According to PBEsol+DMFT, Rh₃Sn [I4/mmm, #139] has a largest local d moment surviving at long times in the paramagnet of 0.225 μ_B, a maximum short-time (τ = 0) d-shell moment of 1.259 μ_B and a QP mass enhancement of 1.257.

According to PBEsol+DMFT, L12 GeNi₃ [Pm3̄m, #221] has a largest local d moment surviving at long times in the paramagnet of 0.082 μ_B, a maximum short-time (τ = 0) d-shell moment of 1.005 μ_B and a QP mass enhancement of 1.562.

At the PBEsol+DMFT level, Br₆LiRu [R3̄, #148] (remark: not the ground state) shows a largest local d moment surviving at long times in the paramagnet of 2.337 μ_B and a maximum short-time (τ = 0) d-shell moment of 2.684 μ_B.

According to PBEsol+DMFT, L12 Rh₃V has a largest local d moment surviving at long times in the paramagnet of 0.134 μ_B, a maximum short-time (τ = 0) d-shell moment of 1.857 μ_B and a QP mass enhancement of 1.202.

According to PBEsol+DMFT, TiHfTaGe6 [P2] (at 4.5 GPa) has a largest local d moment surviving at long times in the paramagnet of 0.086 μ_B, a maximum short-time (τ = 0) d-shell moment of 1.626 μ_B and a QP mass enhancement of 1.045.

At the PBEsol+DMFT level, FTi [R3̄m, #166] (biaxial ε∥ = -2%, (0001) plane) shows a largest local d moment surviving at long times in the paramagnet of 0.071 μ_B, a maximum short-time (τ = 0) d-shell moment of 1.552 μ_B and a QP mass enhancement of 1.233.

According to PBEsol+DMFT, FeLa₃Sn [P4mm, #99] has a largest local d moment surviving at long times in the paramagnet of 0.131 μ_B, a maximum short-time (τ = 0) d-shell moment of 1.672 μ_B and a QP mass enhancement of 1.083.

According to PBEsol+DMFT, Mo₂Nb₄Ti₃ [P3̄m1, #164] has a largest local d moment surviving at long times in the paramagnet of 0.290 μ_B, a maximum short-time (τ = 0) d-shell moment of 1.758 μ_B and a QP mass enhancement of 1.181.

At the PBEsol+DMFT level, CoNi₃ [R3̄m, #166] ((0001)-plane biaxial strain: +2.4%, cell clamped out of plane) shows a largest local d moment surviving at long times in the paramagnet of 1.153 μ_B, a maximum short-time (τ = 0) d-shell moment of 1.732 μ_B and a QP mass enhancement of 2.612.

According to PBEsol+DMFT, La₂Rh₂Sb [Immm, #71] has a largest local d moment surviving at long times in the paramagnet of 0.045 μ_B, a maximum short-time (τ = 0) d-shell moment of 1.180 μ_B and a QP mass enhancement of 1.062.

At the PBEsol+DMFT level, TiAgZn [P-6m2] (on the lattice of HfAgZn) shows a largest local d moment surviving at long times in the paramagnet of 0.521 μ_B, a maximum short-time (τ = 0) d-shell moment of 1.812 μ_B and a QP mass enhancement of 1.407.

At the PBEsol+DMFT level, Rh₂W [Cmcm, #63] shows a largest local d moment surviving at long times in the paramagnet of 0.050 μ_B, a maximum short-time (τ = 0) d-shell moment of 1.272 μ_B and a QP mass enhancement of 1.091.